Calculated properties

| Formula | Space group | Functional | Remark | Result |
|---|---|---|---|---|
| B4Cr3Nb2 | P21/c | r²SCAN | - | average interband dielectric loss factor ε″ over the 800–2500 nm band 49 |
| CuNiPdO4 | Imma | r2SCAN+U | - | nearest-neighbour bond length d(Cu–O) 1.93 Å; nearest-neighbour bond length d(Ni–O) 2.00 Å; nearest-neighbour bond length d(Pd–O) 2.01 Å |
| ClLa4P2Se | P2/m | r2SCAN+rVV10 | - | ε2 at 0.5 eV excluding the intraband (Drude) term 25; ε2 at 0.75 eV excluding the intraband (Drude) term 25; ε2 at 1 eV excluding the intraband (Drude) term 10; ε2 at 1.25 eV excluding the intraband (Drude) term 4.2; ε2 at 1.5 eV excluding the intraband (Drude) term 2.3; ε2 at 2 eV excluding the intraband (Drude) term 1.3 |
| Au2Ca8Pd3 | Cmmm | r²SCAN | - | number of 4d electrons per palladium atom in filled states 9.7; occupied Pd 4d band centre relative to EF -2.98 eV; number of 5d electrons per gold atom in filled states 9.9; occupied Au 5d band centre relative to EF -4.97 eV |
| C7H16F3NO3S | P-1 | r2SCAN+rVV10 | - | number of 2p electrons per nitrogen atom in filled states 3.7; centroid of the occupied N 2p PDOS (E_VBM = 0) -6.15 eV; number of 3p electrons per sulfur atom in filled states 1.4; centroid of the occupied S 3p PDOS (E_VBM = 0) -5.62 eV; number of 2p electrons per fluorine atom in filled states 5.1; centroid of the occupied F 2p PDOS (E_VBM = 0) -5.44 eV |
| NiCu | Fd-3m | r²SCAN | - | computed electronic band gap 0.0 eV |
| C16H14O2 | P21 | r2SCAN+rVV10 | - | C46 1.7 GPa |
| F7PbSb | P-1 | r2SCAN+rVV10 | - | band gap pressure coefficient -73.1 meV/GPa; computed V(dE_g/dV) 2.83 eV; computed hydrostatic deformation potential of the lowest direct gap (dE/d ln V) 2.73 eV; inverse volume compressibility 38.7 GPa |
| CaGa2Pd4 | P42/mnm | r²SCAN | - | number of 4d electrons per palladium atom in filled states 9.3; occupied Pd 4d band centre relative to EF -3.02 eV; number of 4s electrons per gallium atom in filled states 1.3; occupied Ga 4s band centre relative to EF -6.74 eV; number of 4p electrons per gallium atom in filled states 2.2; occupied Ga 4p band centre relative to EF -3.15 eV |
| GaKRb2Sb2 | Ibam | r2SCAN+rVV10 | - | number of 4p electrons per gallium atom in filled states 2.0; number of 5s electrons per antimony atom in filled states 1.6; centroid of the occupied Sb 5s PDOS (E_VBM = 0) -8.13 eV; number of 5p electrons per antimony atom in filled states 4.2; centroid of the occupied Sb 5p PDOS (E_VBM = 0) -1.14 eV |
| AlGa4IrSc | P4/mmm | r²SCAN | - | number of 3d electrons per scandium atom in filled states 2.1; occupied Sc 3d band centre relative to EF -2.45 eV; number of 5d electrons per iridium atom in filled states 8.1; occupied Ir 5d band centre relative to EF -3.38 eV; number of 4s electrons per gallium atom in filled states 1.1; occupied Ga 4s band centre relative to EF -7.02 eV |
| C20H14ClNO3 | P-1 | r2SCAN+rVV10 | - | abs(CQ) for Cl 68.4 MHz; maximum chlorine nuclear quadrupole resonance (NQR) frequency 34.3 MHz |
| Ho3S8Tl3U | R-3m | r2SCAN+rVV10 | - | formation energy per atom -1.7 eV atom⁻¹ |
| Cu2NdO2TbTe2 | P4mm | HSE | 4f levels left out | computed electronic band gap 2.1 eV |
| F4Ir | P21/c | r2SCAN+rVV10 | - | electron effective mass 19.00 m0 |
| AuCl6Fr2Tl | Fm-3m | r2SCAN+rVV10 | - | plasma frequency ωp 1.86 eV; r.m.s. Fermi speed 3.57 ×10⁵ m/s; resistivity–mean free path product (ρλ) 57.8 ×10⁻¹⁶ Ω m² |
| Au2BaGa3 | P6/mmm | r²SCAN | - | spectral extent of optical hyperbolicity 0.00 eV; average interband dielectric loss factor ε″ over the 800–2500 nm band 36 |
| C16H14N8S2 | P21/c | r2SCAN+rVV10 | - | effective hole mass along a direction tilted 21° from the c axis 2.6 m0; hole mass along the b-axis 5.2 m0; hole mass along an axis tilted 7° from [101] 8.2 m0 |
| CoPdRh2 | R3m | r²SCAN | - | net magnetization 0.0 μB/atom |
| Hf3TaFe8 | R3m | r²SCAN | - | plasma frequency ωp 3.52 eV; r.m.s. Fermi speed 3.68 ×10⁵ m/s; resistivity–mean free path product (ρλ) 15.3 ×10⁻¹⁶ Ω m²; smallest intraband plasma frequency 3.42 eV; max. plasma freq. 3.57 eV; resistivity scaling figure of merit ρλ for the best axis 14.9 ×10⁻¹⁶ Ω m² |
| Ba4NpHf3O12 | Im-3m | r²SCAN | - | density of states effective mass for electrons 12 m0; effective density of states in the conduction band at 300 K 1e+21 cm^-3; energy of the next same-spin conduction band above the lowest conduction band 0.33 eV; effective mass (holes) 28 m0; hole density-of-states effective mass 12 m0; effective valence band density of states (300 K) 1.1e+21 cm^-3 |
| CCsF3O | P21/c | r²SCAN | - | density of states effective mass for electrons 0.55 m0; effective density of states in the conduction band at 300 K 1e+19 cm^-3; gap to the next-higher conduction band 1.04 eV; effective mass (holes) 45 m0; hole density-of-states effective mass 29 m0; effective valence band density of states (300 K) 4e+21 cm^-3 |
| FeCrV2O8 | C2/m | HSE | - | maximum magnitude of the atomic-sphere moment μ(Fe) 3.97 μB; maximum magnitude of the atomic-sphere moment μ(Cr) 2.37 μB |
| Ba2PtBi6 | P-3m1 | r2SCAN+rVV10 | - | ε2 at 0.5 eV excluding the intraband (Drude) term 83; ε2 at 0.75 eV excluding the intraband (Drude) term 52; ε2 at 1 eV excluding the intraband (Drude) term 50; ε2 at 1.25 eV excluding the intraband (Drude) term 35; ε2 at 1.5 eV excluding the intraband (Drude) term 27; ε2 at 2 eV excluding the intraband (Drude) term 20 |